compound & space group & case & measured & theory & remark & result \\
\hline
InGa3As4 & Amm2 & - & - & PBE & - & mass per unit volume 5.108 g/cc; average nearest-neighbour interatomic distance 2.519 Å; lattice parameter a 4.150 Å; b 8.312 Å; lattice constant c 11.76 Å; mean nearest-neighbour (NN) distance of arsenic for a coordination number of 4 2.545 Å \\
Al$_{4}$CoRh$_{2}$Ru & P4mm, tetragonal & (110) surface, 4.2 Å film & - & PET-OMat-S (machine-learned potential) & - & surface energy σ 2.0 J/m2 \\
SnNiO$_{2}$Cl$_{2}$ & Pmm2, orthorhombic & neutral vacancy on the O sublattice (V$_{O}$) (site 2 of 2), 24-atom cell & - & vdW-DF-cx & - & net magnetic moment of the simulation cell (spin only) 8 Bohr magnetons; maximum site-projected spin moment 1.520 Bohr magnetons \\
CdSbSe$_{3}$ & - & neutral vacancy on the Se sublattice (V$_{Se}$) in a sheet, 30-atom cell, from the pure elements & - & SCAN & doubtful: it includes the strain energy of another functional's geometry & E$_{form}$ -0.1 eV \\
SnLi$_{2}$Pb & Fm$\bar{3}$m, cubic & (110) surface, 5.0 Å film & - & HSE06 & - & calculated E$_{gap}$ 0.0 eV \\
Ca$_{3}$SSe$_{2}$ & P$\bar{6}$m2, hexagonal & - & - & PBE & - & formation energy per atom -2.0 eV per atom \\
orthorhombic NiGe & Pnma, orthorhombic & (010) surface, 7.0 Å film & - & LDA & - & WF 4.5 eV \\
ordered InGa$_{0.5}$Al$_{0.5}$Se$_{3}$ & Cm, monoclinic & atomically thin sheet, 2 layers & - & LDA & - & calculated smallest valence-to-conduction band gap at the same k-point 0.947 eV \\
CuSnO$_{2}$ & P4mm, tetragonal & - & - & LDA & doubtful: it relaxed to a cell whose proportions differ from the given one's by over 8% & volume 14 Å^3/atom \\
SnGe & P63mc & Ga substituting for Sn, 1 in 18 & - & MACE-MPA-0 (machine-learned potential) & - & ΔE$_{sub}$ 0.0 eV \\
SnPbSTe & R3m, rhombohedral & (11$\bar{2}$0) surface, 4.4 Å film & - & MACE-MPA-0 (machine-learned potential) & - & surface energy σ 0.1 J/m2 \\
NbSSe & P$\bar{3}$m1, trigonal & - & - & PBE+D3(BJ) & - & lattice parameter a 3.367 Å; lattice constant c 12.20 Å; mass per unit volume 5.656 g/cc; average nearest-neighbour interatomic distance 2.505 Å; mean interlayer distance 6.098 Å \\
GaScCu$_{2}$O$_{4}$ & P$\bar{3}$m1, trigonal & neutral vacancy on the Cu sublattice (V$_{Cu}$), 32-atom cell & - & PBE & - & average nearest-neighbor outward relaxation at the defect site 0.088 Å; largest atomic shift in the host crystal 0.102 Å \\
MoAlB MAB phase & Cmcm & (001) surface, 9.3 Å film & bulk MoAlB (Cmcm): band gap = 0 eV (metallic, no gap) & PBEsol & - & calculated E$_{gap}$ 0.0 eV \\
VTi$_{2}$CN$_{2}$ & Immm, orthorhombic & (010) surface, 4.2 Å film & - & PBEsol & - & density of states N(E) averaged over approximately E$_{F}$ ± 0.2 eV 0.488 states/eV per atom \\
CdCaSSe & Pmm2, orthorhombic & Ga dopant on a Cd site (Ga$_{Cd}$), 25% Ga & - & PBE & - & calculated largest spacing between adjacent energy levels near the Fermi level 1.160 eV; calculated E$_{LUMO}$ − E$_{HOMO}$ 0.000 eV \\
HfBa$_{3}$O$_{5}$ & I4/mcm, tetragonal & - & - & PBE+U & doubtful & hole effective mass m$_{h}$* harmonically averaged over directions 1.228 mₑ \\
Pt2Mo-type Ni$_{2}$Mo & - & (001) surface, 15.2 Å film & - & PBE & doubtful: it includes the strain energy of another functional's geometry & surface energy σ 2.5 J/m2 \\
Li2VAlO4 & Pmmn & (100) surface, 6.0 Å film & - & PBEsol & - & electron affinity 2.4 eV \\
ordered SnPbSe$_{0.5}$S$_{1.5}$ & P4/mmm, tetragonal & - & - & PET-MAD-S 1.6 (machine-learned potential) & - & formation energy per atom -0.5 eV per atom \\
AlIn$_{5}$N$_{4}$AsP & Cm, monoclinic & - & - & LDA & - & volume 17 Å^3/atom \\
ordered PbSnSTe$_{0.75}$Se$_{0.25}$ & R3m, rhombohedral & - & - & PBE & doubtful: the gap is so narrow that the bands may be crossed or inverted & calculated E$_{gap}$ 0.1 eV \\
CrOCl & Pmmn, orthorhombic & atomically thin sheet, 1 layer & - & rev-vdW-DF2 & - & cleavage energy E$_{cl}$ 0.2 J/m2 \\
CrBr$_{3}$ & - & atomically thin sheet & - & PBEsol & - & average nearest-neighbour interatomic distance 2.478 Å; thickness t measured between outermost atomic centres 2.836 Å; lattice parameter a 6.289 Å; mean nearest-neighbour (NN) distance of bromine for a coordination number of 2 2.478 Å \\
SrCaO2 & P-6m2 & (11-20) surface, 5.1 Å film & - & PBE & - & ionization potential (IP) 2.4 eV \\
Ti$_{2}$Hf & P$\bar{3}$m1, trigonal & - & - & PBEsol & doubtful: the average over energy may be far from the value at the Fermi level itself, and can even change the other way & density of states N(E) averaged over approximately E$_{F}$ ± 0.4 eV 1.150 states/eV per atom \\
wurtzite GeC & - & neutral Ge interstitial (Ge$_{i}$), 48-atom cell & - & PBE & - & largest atomic shift in the host crystal 0.246 Å \\
ordered Sn$_{0.5}$Ge$_{0.5}$O$_{2}$ & I$\bar{4}$m2, tetragonal & (100) surface, 5.9 Å film & - & RPBE & doubtful: it includes the strain energy of another functional's geometry & surface energy σ 0.6 J/m2 \\
RhMo & P$\bar{6}$m2, hexagonal & (11$\bar{2}$0) surface, 8.2 Å film & - & PBEsol & - & surface energy σ 3.0 J/m2 \\
Al3P2As & - & (100) film, about 8 Å thick ({110} on the underlying cubic axes), with Sb for the outermost As & - & r2SCAN & - & electron affinity 4.3 eV \\
ordered In$_{0.5}$Ga$_{0.5}$AlO$_{3}$ & Cm, monoclinic & - & - & PBEsol & - & calculated E$_{gap}$ 2.4 eV \\
InB$_{2}$N$_{3}$ & - & atomically thin sheet & - & PBE & - & electron affinity 1.9 eV \\